Simulation summary

Rh2O3(II)-type diindium trioxide (-3% biaxial strain in the (010) plane) was studied in HSE06, where its theoretical band-gap energy equals 2.66 eV. When unstrained In2O3 (bixbyite) is measured, the optical gap is 3.7 eV (onset of strong direct absorption, not the fundamental gap, optical absorption). ZrPbTeSe$_6$ (Cm) was studied in r2SCAN, where its θ$_D$ from elastic constants equals 152.6 K. HfV$_2$N (P4/nmm) was studied in PET-OMat-S (machine-learned potential), where its volume equals 12.9 Å^3/atom. SnCO$_2$Cl (C2/m) was studied in PBEsol, where its volume equals 17.0 Å^3/atom. Within r2SCAN, Mg$_2$CdZn$_2$Se$_5$ (R3m) (+1% biaxial strain in the (0001) plane) is found to have a unit cell dimension a of 4.186 Å, a unit-cell parameter c of 50.69 Å, a calculated density of 4.448 g/cm³, an avg. NN distance r$_{NN}$ of 2.522 Å, a minimum distance from Se to its nearest neighbors of 2.451 Å and a distance from selenium to the furthest atom in its first coordination sphere of 2.646 Å. Within r2SCAN+SOC, YAlSi (P$\bar{6}$2m) (remark: doubtful: it includes the strain energy of another functional's geometry) is found to have an E$_{form}$ of -0.60 eV per atom. Within HSE06, MgLu$_2$SiO$_6$ (I4/m) is found to have an E$_{form}$ of -3.21 eV per atom. PdCo2Sn4 (R-3m) was studied in BEEF-vdW, where its density of states within about 0.2 eV of the Fermi energy equals 0.645 states/eV per atom. Within DD-PBE0, CaRuCdH$_6$ (Cm) is found to have a theoretical band-gap energy of 4.21 eV. Within rVV10, ScSb$_2$Se$_2$S$_2$Br (C2/m) (+1% uniaxial strain along [010]) (remark: without LO-TO splitting) is found to have a highest phonon wavenumber at q = 0 (without LO–TO splitting) of 273 1/cm. antiperovskite Sr$_3$SnO (-1.6% uniaxial strain along [001]) was studied in r2SCAN, where its calculated density equals 4.888 g/cm³, its avg. NN distance r$_{NN}$ equals 2.769 Å, its minimum distance from O to its nearest neighbors equals 2.532 Å, its distance from oxygen to the furthest atom in its first coordination sphere equals 2.582 Å and its mean lateral strain ε$_{lat}$ equals 0.342 %. As measured, unstrained Sr3SnO (perovskite type, Pm-3m) has a density of 4.78 g/cm³. HgZn5S3Se3 (P3m1) was studied in r2SCAN, where its directionally averaged hole effective mass (harmonic mean) equals 0.395 m0. Within HSE06, FePtNi$_2$ (P4/mmm) is found to have a net magnetization of 1.41 μ_B/atom. Ba$_2$Sr$_2$Cu (P4/mmm) was studied in PET-OMat-S (machine-learned potential), where its G$_{Hill}$ equals 8.14 GPa, its polycrystalline Young's modulus (Hill) equals 20.28 GPa, its single-crystal elastic constant C11 equals 24.03 GPa, its single-crystal elastic constant C12 equals 8.83 GPa, its single-crystal elastic constant C13 equals 7.41 GPa and its single-crystal elastic constant C33 equals 24.18 GPa. Within r2SCAN, Sr$_2$SF$_2$ (P$\bar{3}$m1) is found to have a wavenumber of the lowest-lying optical phonon at the Brillouin zone centre (negative if imaginary) of 104.4 1/cm, a κ$_l$,avg (300 K) of 6.028 W m⁻¹ K⁻¹, a phonon thermal conductivity κ$_{ph}$ in the plane normal to c at 300 K of 5.845 W m⁻¹ K⁻¹, a κ$_L$,c(300 K) of 6.394 W m⁻¹ K⁻¹ and a direction-averaged lattice contribution to the thermal conductivity at 300 K with every element isotopically pure of 6.046 W m⁻¹ K⁻¹. HgGeF$_6$ (R$\bar{3}$) was studied in r2SCAN (remark: without LO-TO splitting), where its highest phonon wavenumber at q = 0 (without LO–TO splitting) equals 633 1/cm.